When osmium on the zirconium site in baddeleyite (ZrO₂) (charge +1, spin 3/2, about C1 symmetry, nucleus: Os with 6 O at 1.90 to 2.04 Å, part of the defect and with the most spin) is calculated with PBEsol on HSE06 geometries (remark: transition-metal guests' couplings missed their lab check; the orbital term is left out, and may be large; the isotropic part lacks core polarization), the axial ¹⁸⁹Os hyperfine coupling b (A∥ = a + 2b) is 5.95 MHz.
When osmium on the titanium site in tetragonal SrTiO₃ (charge -1, spin 1/2, about C4h symmetry, nucleus: Os with 6 O at 1.99 to 2.02 Å, part of the defect and with the most spin) is calculated with PBEsol on HSE06 geometries (remark: transition-metal guests' couplings missed their lab check; some of the distortion may be the host's own; the orbital term is left out, and may be large; the isotropic part lacks core polarization), the axial ¹⁸⁹Os hyperfine coupling b (A∥ = a + 2b) is -62.5 MHz.
When Os on Ge's site in rutile GeO2 (space group P42/mnm) (charge +1, spin 3/2, about D2h symmetry, nucleus: Os with 6 O at 1.93 to 1.94 Å, part of the defect and with the most spin) is calculated with PBEsol on HSE06 geometries (remark: transition-metal guests' couplings missed their lab check; the ground state is unsure; not a gapped ground state in this method; the orbital term is left out, and may be large; the isotropic part lacks core polarization), the axial ¹⁸⁹Os hyperfine coupling b (A∥ = a + 2b) is 4.06 MHz.
When osmium on the titanium site in rutile TiO₂ (charge +3, spin 1/2, about D2h symmetry, nucleus: Os with 6 O at 1.84 to 1.88 Å, part of the defect and with the most spin) is calculated with HSE06 (remark: transition-metal guests' couplings missed their lab check; the orbital term is left out, and may be large; the isotropic part lacks core polarization; in a test radical the isotropic part was over 25% off the all-electron value), the axial ¹⁸⁹Os hyperfine coupling b (A∥ = a + 2b) is -80.3 MHz.
When osmium on the magnesium site in MgO (charge +1, spin 1/2, about D4h symmetry, nucleus: Os with 6 O at 2.07 to 2.14 Å, part of the defect and with the most spin) is calculated with PBEsol on HSE06 geometries (remark: transition-metal guests' couplings missed their lab check; the orbital term is left out, and may be large; the isotropic part lacks core polarization), the axial ¹⁸⁹Os hyperfine coupling b (A∥ = a + 2b) is -83.8 MHz.